Crystal; Case; Method; Remark; Hf-177 isotropic HFCC [MHz]; ¹⁷⁷Hf anisotropic hyperfine parameter b (A∥ = a + 2b) [MHz]
monoclinic Ga₂O₃; Mg_Ga-Hf_Ga associate, charge +1, spin 1/2, on the Ga site with 6 O at a mean 2.00 Å and the Ga site with 6 O at a mean 2.00 Å, about C1 symmetry, nucleus: Hf with 6 O at 1.97 to 2.18 Å, part of the defect, 4.8 Å from the atom with the most spin; r2SCAN on HSE06 geometries; the isotropic part lacks core polarization; -0.24; 0.02